Computed values

crystal	symmetry	case	theory	remark	result
alpha-Al2O3	#167	tantalum interstitial defect (Ta_{i}), in its lowest form at each charge	DFT-r2SCAN	the supercell may bias an open shell's anisotropy; not checked against measurements	change in formation energy per unit tensile biaxial strain in the (001) plane for charge state +1 with the Fermi level at the valence band maximum -494 meV/%; strain derivative of the defect formation energy under uniaxial tension along [100], charge state +1, Fermi level at the VBM -174 meV/%
monoclinic HfO2	#14	defect pair of titanium at the hafnium position and barium at the hafnium position (Ti_{Hf}–Ba_{Hf}), in its lowest form at each charge	DD-r²SCAN	the supercell may bias an open shell's anisotropy; not checked against measurements	change in formation energy per unit tensile biaxial strain in the (001) plane for charge state -3 with the Fermi level at the valence band maximum -396 meV/%; strain derivative of the defect formation energy under uniaxial tension along [100], charge state -3, Fermi level at the VBM -259 meV/%